Simulation summary

Within r2SCAN+rVV10, Na<sub>5</sub>B<sub>6</sub>C<sub>2</sub>N<sub>4</sub> (space group P-3) is found to have a formation energy from the elements of -0.68 eV per atom.

Within DFT (r2SCAN), LaCuGeO (102) (space group P4/nmm) is found to have a r2SCAN energy change on adsorption of NH<sub>3</sub> without dissociation of -0.78 eV.

ScZrBe2Si2 (space group P-3m1) was studied in DFT (r2SCAN), where its formation energy from the elements equals -0.70 eV per atom.

MnTi<sub>7</sub>O<sub>16</sub> (space group P2<sub>1</sub>/m) was studied in DFT (r2SCAN), where its formation energy from the elements equals -3.15 eV per atom.